| Compound | Symmetry | Case | Functional | Remark | Result |
|---|---|---|---|---|---|
| TiPdNiGa | F-43m | on the lattice of TiPdNiAl | OFR2 | - | density of states within about 0.2 eV of the Fermi level 0.815 states/eV per atom; mean Fermi velocity 2.939 10⁵ m/s; largest spin moment on one atom 0.000 μB |
| LiMoOsIn | F-43m | - | HSE | without LO-TO splitting | top optical phonon 426 cm-1 |
| Pt4Rh6LiAu | I4/mmm | - | MACE-MPA-0 (machine-learned potential) | - | volume 14.9 Å³/atom |
| Ta4Pd5Au | Cmmm | - | r²SCAN | without LO-TO splitting | top optical phonon 200 cm-1 |